Calculated properties

formula; system; functional; remark; surface formation energy (mean of both faces) [J/m2]; total energy relative to the bulk m-phase (P21/c) [meV per cation]
substrate-free Hf₀.₅Zr₀.₅O₂ film 6 cation layers thick, cut parallel to the (010) plane of the non-polar Pbcn crystal; 4.9 x 5.7 x 5.2 Å reference cell for hkl, interleaved Hf and Zr planes, uncovered surfaces; one-shot HSE06 on r²SCAN+rVV10 orbitals and geometries; "not checked against measurements; it may have no barrier to the lower form; only metastable"; 1.3; 438.3